HSE06 hybrid DFT predicts that TiTa₂VSi₈ [C2, #5] has a DOS near E_F (about ±0.4 eV) of 0.342 states/eV per atom.

r2SCAN meta-GGA gives a Li_W center in β-WP₂ (1 in 12) a DOS near E_F (about ±0.4 eV) of 0.204 states/eV per atom.